Computed values

With DFT (PBEsol), we obtain for TaW7 intermetallic in Cmmm a cell volume per atom of 15.9 Å³/atom. With PET-OMat-S (machine-learned potential), we obtain for sodium lithium sulfide (Na3LiS4) in P3m1 (-2% (0001) biaxial strain) a cell volume per atom of 20.5 Å³/atom. With SevenNet-0 (machine-learned potential), we obtain for sodium cobalt manganese oxide (Na2CoMnO4) in P-3m1 a cell volume per atom of 10.9 Å³/atom. Calculations on gallium aluminum antimonide (Ga2AlSb3) in Imm2 (+1.2% (001) biaxial strain) with PET-MAD-S 1.6 (machine-learned potential) yield a cell volume per atom of 29.5 Å³/atom.